{"formula": "Cu on the Ni sublattice at the coincidence-matched interface of Si-terminated NiSi₂(111) and N-terminated TiN(111)", "case": "solute coverage 1 atom per 0.88 nm², 7:12 coincidence cell, 10.9° rotation, TiN strained -2.8% and -2.8%", "xc": "r²SCAN", "remark": "not checked against measurements; an idealized interface, with no sites tried inside the TiN; the conductor would break within itself first; the fracture surfaces are metastable", "free-surface segregation energy from a substitutional site in bulk NiSi₂ (negative if bound), solute on the NiSi₂ fracture surface [eV]": -1.54}